Calculated properties

Co5RuTa2 (space group Cmmm) by HSE06 → density of states within about 0.4 eV of the Fermi energy 0.329 states/eV per atom